Simulation summary

SrTi(PO4)2 (C2/c)
functional: HSE06
enthalpy of formation: -2.85 eV per atom

BeHgSi2As4 (I-4)
functional: r2SCAN
phononic thermal conductivity κ_ph parallel to the crystallographic a axis at 300 K from the BTE at the r2SCAN level: 9.72 W m⁻¹ K⁻¹
κ_L along b at 300 K (r2SCAN, phonon BTE): 9.72 W m⁻¹ K⁻¹
c-axis phonon thermal conductivity κ_ph at T = 300 K (Boltzmann transport equation, r²SCAN meta-GGA): 7.68 W m⁻¹ K⁻¹
κ-weighted median phonon MFP (r2SCAN, BTE, 300 K): 209.9 nm
average lattice thermal conductivity κ_L at 300 K without isotope scattering (Boltzmann transport equation, r2SCAN): 9.09 W m⁻¹ K⁻¹
4-phonon to total scattering rate ratio for heat-carrying modes (phonon BTE, r2SCAN, 300 K): 12.8 %

LiY₂TlO (P4/mmm, #123)
functional: HSE06
thermal-conductivity-weighted median phonon mean free path at 300 K from HSE06 BTE calculations: 15.3 nm
4-phonon scattering normalised by total scattering for heat-transporting modes at 300 K (phonon Boltzmann equation, HSE06 hybrid DFT): 10.3 %

Mg2GaSbN4 (Pc), temperature: 300, grain: 20
functional: r2SCAN
κ_L along the highest-κ direction at 300 K (r2SCAN, BTE): 52.94 W m⁻¹ K⁻¹
average lattice thermal conductivity κ_L at 300 K without isotope scattering (Boltzmann transport equation, r2SCAN): 51.61 W m⁻¹ K⁻¹
4-phonon to total scattering rate ratio for heat-carrying modes (phonon BTE, r2SCAN, 300 K): 2.4 %
κ-weighted median phonon MFP (r2SCAN, BTE, 300 K): 331.4 nm
phononic thermal conductivity κ_ph parallel to the crystallographic a axis at 300 K from the BTE at the r2SCAN level: 47.87 W m⁻¹ K⁻¹
κ_L along b at 300 K (r2SCAN, phonon BTE): 49.18 W m⁻¹ K⁻¹

CdSn₂As₂ (I4₁/amd, #141)
functional: r2SCAN+rVV10
shear modulus: 19 GPa
E-modulus: 51 GPa

CaScO(BO₃) (Pnma, #62)
functional: DD-r2SCANH
difference between the lowest direct and fundamental band gaps (E_dir − E_g) in DD-r2SCANH: 0.00 eV

Cd₂P₂O₇(021) surface (P1̄, #2)
functional: r2SCAN
surface formation energy: 0.53 J/m²

In2S5 (C2/c)
functional: HSE06+D3
net magnetic moment μ: 0.00 Bohr magnetons per atom

ordered Zr₀.₇₅Ti₀.₂₅O₂ (P4̄3m, #215)
functional: r2SCAN
shear modulus: 55 GPa
E-modulus: 152 GPa

MoN (P63/mmc)
functional: r2SCAN
enthalpy of formation: -0.51 eV per atom
observed: MoN (phase not stated): formation enthalpy = -70 kJ/mol

ordered CuAlTe₀.₅S₁.₅ (C2, #5)
functional: r2SCAN's bands fitted to HSE06's (with spin-orbit coupling)
SOC-included HSE06 gap of the input bands: 2.35 eV

V₂O₃F (Cmcm, #63)
functional: Boltzmann equation in the hybrid HSE06
remark: without scattering by spins
ratio of maximum to minimum directional lattice thermal conductivity at 300 K from the Boltzmann transport equation with HSE06: 1.99
lattice thermal conductivity along the least conductive direction at 300 K (BTE, HSE06): 12.31 W m⁻¹ K⁻¹
Tr(κ_ph)/3 at 300 K at the HSE06 level: 19.5 W m⁻¹ K⁻¹

wurtzite CdO (P63mc)
functional: HSE06
net magnetic moment μ: 0.00 Bohr magnetons per atom

Ti₃MoC₄ (R3̄m, #166)
functional: r2SCAN
compression modulus: 286 GPa

FeSi-type RuSi (P2₁3, #198)
functional: r2SCAN
κ_L along the highest-κ direction at 300 K (r2SCAN, BTE): 15.96 W m⁻¹ K⁻¹

Ti₅Ru(312̄) surface (C2/m, #12)
functional: r2SCAN
surface formation energy: 2.16 J/m²